compound, space group, functional, average volume per atom [Å³ per atom]
PbZn4S3Se2, R3m, r²SCAN, 23.4